The point defect Sr_La in rhombohedral lanthanum aluminate (total magnetization (μB): 1 for q = 0, 0 for q = -1) was studied in HISS (remark: from an extrapolated curve; such barriers missed their lab check, and real ones can be far lower), where its classical hole trapping barrier from configuration-coordinate potential energy curves, defect charge -1 before capture equals 0.07 eV and its hole capture barrier from Marcus theory (initial charge state -1) equals 0.08 eV.
Within PW6B95-D3(BJ)//ωB97X-D3(BJ), the gas-phase oxidative addition RhCp + Cl2 → RhCpCl2 (remark: the same calculation in ωB97M-V missed its lab check on transition metals' reaction enthalpies) is found to have an enthalpy of reaction at 298 K of -424.2 kJ/mol.
An H atom (of a hydroxyl; nearest O at 0.964 and 2.39 Å; its O has In at 2.16 Å (which has 6 O), In at 2.22 Å (5 O), Zn at 2.28 Å (5 O)) at interstitial H (charge +1; as a hydroxyl; nearest metals In at 2.7 Å, In at 2.8 Å, Zn at 2.8 Å, Zn at 2.8 Å and Ga at 3.1 Å) in amorphous In-Ga-Zn-O (In:Ga:Zn = 2:1:3) was studied in r2SCAN (remark: such values missed their lab check, which had only other elements; a learned potential made the glass; includes a lasting rearrangement of the glass), where its ²H NMR quadrupolar coupling parameter C_Q equals 0.308 MHz and its quadrupolar asymmetry parameter η_Q equals 0.03.
The (Cu_Ga + H_i) complex in zinc-blende gallium arsenide (total magnetization (μB): 1 for q = 0, 0 for q = -1) was studied in r2SCAN (remark: depends on the cell's size; such energies were too low in their lab check), where its E_em for electron capture at q = 0 (vertical, if radiative) equals 0.75 eV, its Franck-Condon photoionization energy for electron release from charge -1 equals 0.86 eV, its E_em for hole capture at q = -1 (vertical, if radiative) equals 0.10 eV and its vertical excitation energy from the VBM to the defect level, initial charge state 0 equals 0.21 eV.
Within ωB97M-V//r2SCAN+rVV10, the etch step (*Si)2(*SiH)SiH + H2O(g) + H2O(g) → (*Si)2SiH(OH) + *SiH2 + H2O(g) (H2O breaking the Si-Si dimer bond, with a second H2O as the proton's relay) on Si(100)-(2×1) slab fully H-capped at the dimers, one H per dimer atom (cell area 1.18 nm²) (remark: not checked against measurements) is found to have a total adsorption energy of both molecules before reaction, negative if bound of -0.68 eV.
Within HSE06, a Si vacancy near the SiO2/relaxed Si0.5Ge0.5(001) interface (1.8 Å into the Si0.5Ge0.5 from interface 2, at a site bonded to 1 Ge + 1 O + 2 Si) (remark: one site in one model; this method missed its lab check) is found to have an A_iso(29Si) of the atom with the highest spin population, q = -1 of -434.3 MHz.
Within HSE06, the point defect Co_Ti in rutile (titanium dioxide) (total magnetization (μB): 2 for q = +1, 1 for q = 0) (remark: one charge is never the lowest (negative U); the same atoms are lower as another defect; depends on the cell's size; from an extrapolated curve; such values missed their lab check) is found to have a reorganisation energy λ for q = +1, starting at the q = 0 equilibrium geometry of 1.17 eV and a Huang-Rhys parameter for charge state +1, from the relaxed geometry of charge state 0 of 41.
an O vacancy with added H near the interface of orthorhombic Hf0.5Zr0.5O2(100) on amorphous SiO2 (5.9 Å into the orthorhombic Hf0.5Zr0.5O2 from interface 1) was studied in HSE06 (remark: one site in one model; this method missed its lab check), where its A_iso(91Zr) of the atom with the highest spin population, q = 0 equals 31.5 MHz.
Within PBEsol ΔSCF on HSE06 geometries, an O atom (bonded to 2 Ga at 1.81 to 1.82 Å with an angle of 151°; 1.9 Å from the defect's centre; 3.9 Å into the amorphous InGaZnO4 from the interface) at a Ga vacancy with added 2 H (charge -1; 2.4 Å into the amorphous InGaZnO4 from the interface) in a stack of a-SiO2/a-InGaZnO4 stack (remark: atoms' shifts narrowly missed their lab check; one small model of the interface; includes a wider rearrangement of the stack; atoms move off their sites) is found to have an O 1s binding energy shift relative to the average inside the defect-free amorphous InGaZnO4 of -0.15 eV, an oxygen 1s chemical shift excluding final-state screening, referred to the average photoemission line inside the amorphous InGaZnO4 film without the defect of -0.52 eV and a final-state contribution to the O 1s core-level shift relative to the mean line inside defect-free amorphous InGaZnO4 of 0.37 eV.
An O atom (bonded to 2 In and 1 Ga at 1.89 to 2.12 Å) in amorphous In-Ga-Zn oxide (In:Ga:Zn = 1:4:1) (defect-free, quenched sample 3) was studied in r2SCAN (remark: such values missed their lab check; a learned potential made the glass), where its ¹⁷O C_Q equals 4.58 MHz and its quadrupolar asymmetry parameter η_Q equals 0.17.
Within harmonic transition-state theory on RPBE//rev-vdW-DF2, the reaction MeCpH* → (MeCp)* + H* on Al-terminated D023-ZrAl3(110) (MeCpH: 1-methylcyclopentadiene) is found to have a log10 of the forward rate coefficient in s⁻¹ at 200 °C of 5.8, a log10 of the forward rate coefficient in s⁻¹ at 300 °C of 7.2, a log10 of the forward rate coefficient in s⁻¹ at 400 °C of 8.3, a log10 of the reverse rate constant in s⁻¹ at 300 °C, per site at unit coverages of 2.2 and a log10 of the reaction probability per incident gas molecule at 300 °C of -9.6.
Within G0W0@ωB97X-D3(BJ)//ωB97X-D3(BJ), gaseous AlCl2(dmp) (name: dichloro(3-dimethylaminopropyl)aluminium) is found to have an ionization energy of occupied level 1, counted from the highest, degenerate levels grouped of 9.8 eV.
gaseous AlMe2(NC4H8) (name: dimethyl(pyrrolidino)aluminium) was studied in binary-encounter-Bethe (BEB) theory on G0W0 levels//ωB97X-D3(BJ) (remark: not checked against measurements), where its total cross section for ionization by electron impact at 70 eV equals 23.4 Å², its total cross section for ionization by electron impact at 100 eV equals 22.5 Å², its total cross section for ionization by electron impact at 200 eV equals 17.5 Å², its total cross section for ionization by electron impact at 500 eV equals 10.1 Å² and its total cross section for ionization by electron impact at 1000 eV equals 6.08 Å².
gaseous Zn(OiPr)2 (name: diisopropoxozinc) was studied in binary-encounter-Bethe (BEB) theory on Hartree-Fock orbitals with an ωB97M-V threshold (remark: this method missed its lab check), where its peak total electron-impact ionisation cross-section equals 21.1 Å².
Within r2SCAN, the point defect C_N in wurtzite indium nitride in P6_3mc, no. 186 (zero net charge, N↑ − N↓ = 1) (remark: rough, as its electronic state depends on the k-points; sensitive to a small gap between the defect's levels) is found to have a C–In stretching force constant for the nearest In atom of 8.2 eV/Å², a radial C–In force constant k_r (2nd closest neighbouring In atom) of 7.3 eV/Å², a spring constant for stretching between carbon and the 3rd closest indium atom of 6.1 eV/Å² and a bond-stretching force constant k between C and its 4th closest In atom of 4.3 eV/Å².
Within ωB97X-D3(BJ), the transition state of the gas-phase ligand exchange Pt(CH3)2(cod) + GeH4 → PtH(CH3)(cod) + GeH3CH3 (singlet path, step 2 of 2; cod: 1,5-cyclooctadiene) is found to have a Ge–C distance (bond formed in the reaction) of 2.20 Å and a bond order (Mayer) of the Ge–C bond formed on going from reactants to products of 0.68.